DFT results

| compound | symmetry | case | functional | remark | result |
|---|---|---|---|---|---|
| PdNi$_{5}$(10-10) slab | P-3m1 | 11.0 Å film | r2SCAN | - | DOS within ~0.2 eV of E$_{F}$ 0.997 states/eV per atom; spin polarisation near the Fermi level -70.37 %; maximum site-projected spin moment 1.005 μB |
| Li$_{2}$MnBr$_{4}$ | Cmmm | Cd at the Li position (Cd$_\text{Li}$), 1 in 8 | r2SCAN+rVV10 | doubtful | net spin magnetic moment per cell 19 μB |
| Ba3Ag7In2 | R-3m | - | PBEsol | - | lowest optical phonon frequency at Γ (imaginary shown as negative) 41.32 cm⁻¹ |
| Hf$_{2}$TaTe$_{6}$ | C2/m | - | r2SCAN+D3(BJ) | - | cell volume per atom 30.0 A^3/atom |